Computed values

With r²SCAN+rVV10, quasi-harmonic to first order, we obtain for Li₃P (#223) an isochoric temperature derivative of pressure at 300 K from r2SCAN of 3.98 MPa/K, an average Grüneisen parameter at 300 K (r2SCAN) of 1.56 and a r²SCAN orientation-averaged coefficient of linear thermal expansion at 300 K of 31.0 ×10⁻⁶ K⁻¹.